According to r2SCAN on HSE06 geometries, the Sr–vacancy complex (Sr_Hf–V_O) in baddeleyite-type hafnia (charge +1, spin 1/2, on the O site with 3 Hf at a mean 2.08 Å, about C1 symmetry, nucleus: O with 3 Hf at 2.05 to 2.19 Å, 2.38 Å from the atom with the most spin) (remark: this charge is never the stable one; in a test radical the isotropic part was over 25% off the all-electron value) has an isotropic ¹⁷O hyperfine coupling a of -46.8 MHz and an axial ¹⁷O hyperfine coupling b (A∥ = a + 2b) of -41.0 MHz.